rock-salt LaSe
functional: r2SCAN+rVV10
magnetization M: 0.00 Bohr magnetons per atom